DFT results

Within DFT (PBEsol), Ta/N co-substituted polar orthorhombic ZrO2, Ta at 3.12% of the cation sublattice and N at 1.56% of the anion sublattice (cell and ions relaxed to zero stress, single Zr31TaO63N SQS cell, single-domain state, 1 along the long axis, 3 along P measured from the fluorite phase) (remark: not checked against measurements) is found to have a 33 component of the piezoelectric strain tensor d of -2.2 pm/V, a 31 component of the piezoelectric strain tensor d of -2.7 pm/V, a 32 component of the piezoelectric strain tensor d of -3.1 pm/V, a 15 component of the piezoelectric strain tensor d of -3.5 pm/V, a 24 component of the piezoelectric strain tensor d of 9.8 pm/V and a thin-film piezoelectric coefficient d33,f along c, substrate-clamped of -4.10 pm/V.